Computed values

With GFN1-xTB (tight binding), we obtain for C (space group Fd-3m) (+3% biaxial strain in the (110) plane) an elastic strain energy of 40.71 meV per atom and a mean in-plane stress σ_∥ (positive = tensile) of 37.07 GPa. With r²SCAN, we obtain for stannite Cu2ZnGeTe4 (-1% isotropic strain within the (100) plane) an elastic strain energy of 1.310 meV per atom and a mean in-plane stress σ_∥ (positive = tensile) of -0.749 GPa. With GGA-PBE, we obtain for α-copper indium diselenide (under uniaxial strain of -3% in the [001] direction) an elastic strain energy of 2.504 meV per atom and a uniaxial stress σ (positive in tension) of -1.026 GPa. Calculations on the Ti-Ni-Cu-Al compound TiNiCu2Al8 (space group No. 89) (-1.2% isotropic strain within the (110) plane) with SevenNet-l3i5 (machine-learned potential) yield an elastic strain energy of 1.408 meV per atom and a mean in-plane stress σ_∥ (positive = tensile) of -1.214 GPa. Calculations on In7P6As (space group No. 160) (+1.6% isotropic strain within the (0001) plane) with PET-OMat-S (machine-learned potential) yield an elastic strain energy of 5.179 meV per atom and a mean in-plane stress σ_∥ (positive = tensile) of 1.882 GPa. With GGA-PBEsol, we obtain for ordered Ga0.5Al0.5As0.5Sb0.5 (space group No. 160) (under uniaxial strain of -2% in the [0001] direction) an elastic strain energy of 3.586 meV per atom and a uniaxial stress σ (positive in tension) of -2.193 GPa. With MEAM (force field), we obtain for aluminum nitride (space group No. 216) (+1.6% biaxial strain in (110), no Poisson relaxation) an elastic strain energy of 8.479 meV per atom and a mean in-plane stress σ_∥ (positive = tensile) of 7.867 GPa. With GFN1-xTB (tight binding), we obtain for Ga7P6As (space group No. 44) (under uniaxial strain of +1% in the [100] direction) an elastic strain energy of 0.690 meV per atom and a uniaxial stress σ (positive in tension) of 0.971 GPa. Calculations on trigonal tellurium (+1.5% isotropic strain within the (0001) plane) with PBEsol+D3 yield an elastic strain energy of 2.418 meV per atom and a mean in-plane stress σ_∥ (positive = tensile) of 0.710 GPa. With optB88-vdW, we obtain for Cd2SeTe (space group P-4m2) (+2% biaxial strain in the (001) plane) an elastic strain energy of 2.703 meV per atom and a mean in-plane stress σ_∥ (positive = tensile) of 0.655 GPa. With MACE-MPA-0+D3(BJ) (machine-learned potential), we obtain for cadmium zirconate (space group No. 161) (+0.5% isotropic strain within the (10-10) plane) an elastic strain energy of 0.450 meV per atom and a mean in-plane stress σ_∥ (positive = tensile) of 1.090 GPa. Calculations on Janus SnSSe (space group No. 156) (-1.2% isotropic strain within the (0001) plane) with SevenNet-0+D3(BJ) (machine-learned potential) yield an elastic strain energy of 2.377 meV per atom and a mean in-plane stress σ_∥ (positive = tensile) of -1.386 GPa.